Calculated properties

When BP (space group F-43m) doped with 6.7×10²⁰ cm⁻³ C occupying 1.56% of the B sublattice (periodic neutral impurities, r2SCAN lattice of the undoped host, spin-orbit coupling neglected) is calculated with HSE06 on r2SCAN geometries (remark: not checked against measurements), the Fermi level above the conduction band edge (undoped host with as many electrons in jellium) is 0.201 eV.

We ran DD-RSH-CAM on a barium dopant on a germanium site in rutile germanium oxide (remark: not converged with the cell's size; the host's gap may be too wide) and found that its transition level above valence band (+1/0) is 1.28 eV and its transition level below conduction band (+1/0) is 3.91 eV.

When a single Cu adatom on 1 ML pseudomorphic Ru/W(110) is calculated with PBEsol (remark: the clean slab's structure differs between functionals; the added element's arrangement is assumed), the distance to the nearest Ru atom (at its lowest site) is 2.45 Å, the height above the clean surface's outermost atom (at its lowest site) is 1.52 Å, the Bader charge (at its lowest site) is -0.03 e and the magnitude of its Hirshfeld spin moment (at its lowest site) is 0.00 μB.

When an In atom (bonded to 5 O; to 6 O without the defect; 3.78 Å from the defect) at interstitial H (charge +1; as a hydroxyl; nearest metals Zn at 2.4 Å, Zn at 2.5 Å, In at 2.6 Å, In at 2.9 Å and Zn at 2.9 Å) in amorphous In-Zn oxide (In:Zn = 1:3) is calculated with LAK on r2SCAN geometries (remark: such values missed their lab check, which had only other elements; a learned potential made the glass; includes a lasting rearrangement of the glass), the quadrupole coupling C_Q of ¹¹⁵In is 271 MHz.

We ran RPBE//r2SCAN+rVV10 on the removal of one surface atom as AsBr3(g) on initially bare GaAs(110), after adsorbing 4.4 Br per nm² (1.35 nm² cell) (remark: not checked against measurements; a rebuilt layer, which a real surface needn't reach; an upper bound) and found that its removal energy (at the easiest site found, with any ligands taken from the surface) is 3.99 eV.

We ran ωB97M-V/SMD//B3LYP-D4 on silicon nitride Si-N scission by OH⁻ with N(CH3)4⁺ (aqueous, cluster model Si(NHSiH3)(NH2)2-NH2) (1 M pre-complexed etchant, +3 explicit H2O, associative route) (remark: this method missed its lab check; ωB97M-V's Si-N barriers are far below those from measured etch rates) and found that its gas-phase electronic part of the Gibbs energy barrier at 25 °C is -15.4 kJ/mol, its continuum solvation part of the Gibbs energy barrier at 25 °C is 15.0 kJ/mol, its zero-point part of the Gibbs energy barrier at 25 °C is 11.1 kJ/mol, its thermal enthalpy part of the Gibbs energy barrier at 25 °C is -2.2 kJ/mol and its entropic (-TΔS) part of the Gibbs energy barrier at 25 °C is 59.2 kJ/mol.

When an O atom (bonded to 1 Ga and 2 Zn; to 2 Ga and 1 Zn without the defect; 2.31 Å from the defect) at interstitial H (charge -1; as a hydroxyl; nearest metals Ga at 2.4 Å, Zn at 2.4 Å, Zn at 2.5 Å, Zn at 2.6 Å and Zn at 2.7 Å) in amorphous gallium zinc oxide with an atomic Ga:Zn ratio of 1:2 is calculated with HSE06 on r2SCAN geometries (remark: such values missed their lab check; a learned potential made the glass; metals trap two of the electrons, and in HSE06 such forms are almost never as stable as charge +1), the quadrupole coupling C_Q of ¹⁷O is 5.08 MHz.

When the band of the antisymmetric deformation of CH3 bonded to three Mo (the higher in wavenumber of 2 such; one mode per cell) at the reacting site after the step InMe3 → InMe2* + Me* on bare Mo(110) surface (cell area 1.1 nm²) is calculated with rev-vdW-DF2 (remark: such values missed their lab check in r2SCAN+rVV10; the product may have lower forms), the harmonic wavenumber is 1291 cm-1.

We ran r2SCAN+rVV10 on monoclinic (P21/c) ZrO2 with Mg on 3.12% of the cation sites, compensating vacancies on 1.56% of the O sites and uncompensated vacancies on 1.56% of the O sites (stress-free, one quasi-random Zr31MgO62 cell) and found that its effective coordination number of Mg is 5.7, its mean bond length of Mg is 2.113 Å, its effective coordination number of Zr is 6.5, its mean bond length of Zr is 2.136 Å, its effective coordination number of O is 3.4 and its mean bond length of O is 2.137 Å.

We ran binary-encounter-Bethe (BEB) theory on G0W0 levels//ωB97X-D3(BJ) on gaseous Pt(CO)2(OH2) (name: aquadicarbonylplatinum) (remark: not checked against measurements) and found that its total electron-impact ionization cross section at 70 eV is 16.2 Å², its total electron-impact ionization cross section at 100 eV is 16.2 Å², its total electron-impact ionization cross section at 200 eV is 13.4 Å², its total electron-impact ionization cross section at 500 eV is 8.19 Å² and its total electron-impact ionization cross section at 1000 eV is 5.05 Å².

When cubic boron monoarsenide (BAs) (F-43m) ((111)[11-2] shear with a fixed superimposed hydrostatic pressure of 8 GPa, other stresses relaxed to their hydrostatic values, stress and strain in excess of the hydrostatic preload) is calculated with r2SCAN, the stiffness of the softest long-wavelength acoustic wave (at 35% shear strain) is 8.0 GPa.

We ran HSE06-D3(BJ)//r2SCAN+rVV10 with a ωB97M-V cluster correction on the reaction Cl* + H* → HCl(g) (recombinative desorption) at the two atoms of one dimer (Si-Cl and Si-H) on otherwise H-terminated Ge(001)-(2×1) with a top layer of Si (2.56 nm² surface cell) (remark: not checked against measurements) and found that its reaction energy (to the separated products) is 3.10 eV.

When a Si vacancy near the interface of Si3N4 on Si(001) (9.3 Å into the Si from interface 1, at a site bonded to 4 Si) is calculated with HISS (remark: one site in one model; a nearby site is lower; a lower state of another sort isn't counted; the defect moves or rebonds away from this site; the carrier is trapped on other atoms nearby; the same calculation in HSE06 missed its lab check), the effective correlation energy U (charge -1) is 0.60 eV.

When a surface Pd atom (bonded to 9 Pd, and to 2 C of the adsorbate; 0.1 Å above the adsorbate-free surface's top heavy atom) beside intact adsorbed acetylacetone (enol) on pristine Pd(111) (0.95 nm⁻² coverage) is calculated with r2SCAN ΔSCF on r2SCAN+rVV10 geometries (remark: its lab check passed, but had no case like this), the core-level Pd 3d5/2 binding energy (from the Fermi level, calibrated to one measured line) is 335.78 eV, the core-level Pd 3d5/2 binding-energy shift (relative to the substrate's own line) is 0.69 eV, the initial-state part of the Pd 3d5/2 shift (relative to the substrate's own line) is 0.35 eV and the final-state (screening) part of the Pd 3d5/2 shift (relative to the substrate's own line) is 0.34 eV.

We ran r2SCAN+rVV10 on a 5-atom In cluster on monolayer 1T-PtSe2 (lowest flat-lying form) and found that its shortest In-In distance within the cluster is 3.06 Å, its shortest distance to a surface Se atom is 2.79 Å, its net Bader charge on the cluster is 1.72 e, its net Hirshfeld spin moment on the cluster is 0.0 μB and its adhesion energy against the free cluster frozen in this shape (positive if bound) is 4.04 eV.

When a bilayer of ZrSSe (Se-Zr-S from the bottom) on ZrSSe (S-Zr-Se from the bottom) in AbC CbA stacking (sites lettered from the bottom, anions in capitals) is calculated with HSE06-D3(BJ) on r2SCAN+rVV10 geometries (remark: not checked against measurements; sensitive to the layer spacing, which this method didn't relax), the energy relative to AbC AcB stacking is 116.14 meV per unit cell.

When substitutional O on the C site at the (111) intrinsic stacking fault in cubic carborundum (SiC) (F-43m) (charge state 0) is calculated with HSE06 on r2SCAN geometries (VASP) (remark: not checked against measurements; the charge may not stay on the guest; a lower structure may be missing), the segregation energy (on the site nearest the fault plane, negative if bound) is 0.550 eV and the segregation energy (on the lowest site near the fault, negative if bound) is 0.177 eV.

When tetragonal magnesium difluoride (MgF2) (P42/mnm) (rutile-type, [100] uniaxial tension, all other stress components relaxed) is calculated with r2SCAN, the transverse strain (along [010], at 15% tensile strain) is -8.1 %, the transverse strain (along [010], at 17.5% tensile strain) is -9.0 %, the transverse strain (along [010], at 20% tensile strain) is -9.8 %, the transverse strain (along [010], at 22.5% tensile strain) is -10.6 %, the transverse strain (along [010], at 25% tensile strain) is -11.3 % and the transverse strain (along [010], at 27.5% tensile strain) is -11.8 %.

We ran PBE0-D3(BJ)//ωB97X-D3(BJ) on a gas-phase intermediate on the protolysis route from MoO(NH2)2Cl2 + NH3 to MoO(NH2)3Cl + HCl (spin multiplicity 1, reacting bonds limited to the existing H-N and the new Mo-N) (remark: not checked against measurements) and found that its enthalpy at 298 K relative to the separated reactants is -1.7 kJ/mol.

When SiH4* on Si-terminated tetragonal WSi2(112) with O* preadsorbed at 14.5 nm⁻² (surface cell area 1.24 nm²) is calculated with optB88-vdW//rev-vdW-DF2 (remark: the same calculation in rev-vdW-DF2 missed its lab check on clean surfaces; the surface itself rearranges; the layer has a lower arrangement that the search missed; may include a further rebuilding of the surface), the adsorption energy (negative if bound) is -0.43 eV.

We ran a mean-field microkinetic model on r2SCAN+rVV10//rev-vdW-DF2 (worse than guessing on published processes) on the Rh(hfac)(CO)2/HCOOH thermal ALD process for Rh on Rh(211) (doses: 10 Pa for 2 s then 100 Pa for 10 s, with 5 s purges, hfac: hexafluoroacetylacetonate) (remark: this model missed its lab check; every site acts as a step edge in the model; the precursor already loosens a ligand as it lands; the model has no sink for the precursor's carbon, so any that stays limits growth; the slab's lower magnetic state isn't used; self-limited growth, with solid C favoured) and found that its net Rh growth per cycle (300 °C) is 1.5 atoms/nm².

We ran r2SCAN+rVV10 on a loss peak (mostly the wag of NH2 bonded to two Si) in the infrared difference spectrum (after less before, reacting groups only, field normal to the surface, 20 cm-1 line width) of the step N-MoF5* + NH3 → N-MoF4(NH2)* + HF (earlier: MoF6 binds at N-H and loses F as HF; one surface proton had also moved) on β-Si3N4(0001) with 6.0 NH2 and 6.0 NH per nm² (1.5 nm² cell) (remark: not checked against measurements; the product may have lower forms) and found that its infrared intensity lost (per cell, as that of one line of the same height) is 20 km/mol.

When a Zn atom (bonded to 5 O; 3.50 Å from the defect) at an O vacancy with one H 2.8 Å away (charge -1; as H on metal; the missing O was bonded to 3 In; the metals nearest to the vacant site are In at 1.4 Å, Zn at 2.0 Å, Zn at 2.4 Å, In at 2.5 Å and Zn at 3.2 Å) in amorphous In-Zn oxide (In:Zn = 2:1) is calculated with r2SCAN (remark: not checked against measurements; a learned potential made the glass; the structure isn't a minimum in HSE06; it may ionize in a larger cell; metals trap two of the electrons, and in HSE06 such forms are almost never as stable as charge +1; without the cell's charged background, about 0.2 eV higher per unit of positive charge; with the core hole its sign may differ), the initial-state Zn 1s binding-energy shift (relative to its element's mean in the defect-free film) is 0.04 eV and the initial-state Zn 1s binding-energy shift (relative to the same atom without the defect) is -0.06 eV.

When the reaction Br* + H* → HBr(g) (recombinative desorption) at two top atoms that face each other across a trough (Ge-Br and Sn-H) on H-terminated Ge(110) except at the reaction site (1.36 nm² surface cell) is calculated with RPBE//r2SCAN+rVV10 (remark: not checked against measurements), the reaction energy (to the separated products) is 1.53 eV, the reaction energy (to the adsorbed products, before desorption) is 1.57 eV and the desorption energy of the gaseous product is -0.05 eV.